First-principles data

r2SCAN gives ScAlTiO5 in Pnma a K0 of 180 GPa.

r2SCAN predicts that magnesium silicide (Mg2Si) in P4_2/mnm, No. 136 has a crystal density of 1.73 g/cc, a cohesive energy per atom of 2.68 eV atom⁻¹ and a N(EF) of 0.092 per eV per atom. As measured, Mg2Si (antifluorite, Fm-3m) has a density of 1.99 g/cm³.

r2SCAN predicts that molybdenum germanide (MoGe2) in P6_222, No. 180 has a crystal density of 8.88 g/cc, an energy relative to competing phases of 93 meV/atom and a cohesive energy per atom of 4.51 eV atom⁻¹. Experimentally, MoGe2 (β, MoSi2 type, I4/mmm) has a density of 8.91 g/cm³ (X-ray).

r2SCAN gives a (112)-oriented surface of Pa-Au-Sn compound PaAu2Sn in I4/mmm, No. 139 a vacuum work function of 4.16 eV.

Eliashberg theory (on r2SCAN's linear response, with PBEsol's spin-orbit correction) gives gallium tin germanide (Ga2SnGe5) in P-42m, No. 111 (spin-orbit: if heavy) a superconducting critical temperature Tc from the isotropic Eliashberg equations of 1.9 K, a superconducting transition temperature from anisotropic Eliashberg theory in r2SCAN, including any correction for spin-orbit coupling of 1.9 K, an electron-phonon interaction constant λ of 0.63, an α²F-weighted log-average phonon energy from r2SCAN, including any correction for SOC of 10.9 meV, a r2SCAN electronic specific heat coefficient γ, including any spin-orbit correction of 12.69 mJ/(mol K²) and a r2SCAN London penetration depth λL in the clean limit, including any SOC correction of 55 nm.

r2SCAN, with independent particles gives hafnium copper silicide (Hf3Cu4Si2) in P-62m, No. 189 a film extinction coefficient at 193 nm of 2.15, a n_film(193 nm) of 1.89 and a thickness giving an optical density (OD) of 3 at a wavelength of 193 nm of 49 nm.

r2SCAN+rVV10 predicts that indium aluminum arsenide (InAl3As4) in P-43m, No. 215 has a crystal density of 4.30 g/cc, an energy relative to competing phases of 10 meV/atom and a cohesive energy per atom of 3.80 eV atom⁻¹.

HSE06 predicts that Cu2GeO3 in Cm has a theoretical E_gap of 1.88 eV.

a thermal average over PBEsol's bands (fitted to HSE06's, with spin-orbit coupling) gives rubidium gold bromide (Rb4Au3Br) in P4/mmm, No. 123 a hole conductivity effective mass (HSE06 bands) of 0.281 mₑ.

HSE06 predicts that MgTlAlGeAs4 in I-4 has a theoretical E_gap of 1.11 eV.

r2SCAN, for the best-conducting or the mean polarisation gives the Fe-Co-Ga compound FeCo6Ga5 in Cmmm, No. 65 (remark: above a zero of ε1 at 1.14 eV that is too damped to count) a lowest plasmon energy ħω_p (highest-conductivity or averaged polarization) of 18.40 eV.

PBEsol gives Nb6N7 in R-3 an elastic shear modulus of 163 GPa and a Young's modulus of 412 GPa.

r2SCAN predicts that the Hf-Ti-Pt compound Hf3TiPt4 in Im-3m, No. 229 has a crystal density of 16.02 g/cc, an energy relative to competing phases of 210 meV/atom, a cohesive energy per atom of 6.77 eV atom⁻¹ and a N(EF) of 0.90 per eV per atom.

r2SCAN+U gives Li2CrO3 in C2/m a largest site-resolved magnetic moment of 1.69 μB, a μ_0M_s of 0.00 T and a magnetic energy difference ΔE = E_other − EFM (lowest-energy other order) of -14 meV per magnetic atom.

HSE06 gives AlSiS3 in C2/m, No. 12 a theoretical E_gap of 3.28 eV.

r2SCAN predicts that magnesium indium nitride (MgIn3N4) in P-43m, No. 215 has a magnetic moment of 0.00 μB per atom.